compound & symmetry & system & method & outer atoms move out from slab middle (Al) [Å] \\
\hline
Ga2Al3O8 & C2/m & (001) surface, ending in half a plane of Al over Ga & r2SCAN & -0.86 \\